DFT results

Formula  Symmetry  Theory  States at the Fermi level [per eV per atom]
Ba₃SrNi  Pm-3m  r²SCAN  0.78
Zr₆RhAl₂  P-62m  r²SCAN  1.12